Simulation summary

- AgCu2Sn(100) surface (Pmn21, No. 31), 6.7 Å slab: r²SCAN near-Fermi-level density of states (DOS, window half-width ≈ 0.2 eV) 0.367 states/eV per atom
- Co2NiSi6(10-10) surface (P-3m1, No. 164), 13.1 Å slab: LDA near-Fermi-level density of states (DOS, window half-width ≈ 0.2 eV) 0.369 states/eV per atom
- TiW4(100) surface (C2/m, No. 12), 6.4 Å slab: PBEsol near-Fermi-level density of states (DOS, window half-width ≈ 0.2 eV) 1.202 states/eV per atom
- N2TaW (Cm, No. 8): PBEsol near-Fermi-level density of states (DOS, window half-width ≈ 0.2 eV) 0.535 states/eV per atom
- TiW2 (C2/m, No. 12): LDA near-Fermi-level density of states (DOS, window half-width ≈ 0.2 eV) 0.902 states/eV per atom
- K(001) surface (Im-3m, No. 229), 7.8 Å slab: r²SCAN (remark: doubtful) near-Fermi-level density of states (DOS, window half-width ≈ 0.2 eV) 0.856 states/eV per atom
- C3Hf2Ta(001) surface (I4/mmm, No. 139), 13.6 Å slab: PBE near-Fermi-level density of states (DOS, window half-width ≈ 0.2 eV) 0.177 states/eV per atom
- O4RuTi(010) surface (Cmmm, No. 65), 6.7 Å slab: revPBE near-Fermi-level density of states (DOS, window half-width ≈ 0.2 eV) 0.546 states/eV per atom, spin polarization P close to the Fermi level -31.40 %, largest single-site spin moment (m_max) 1.123 μB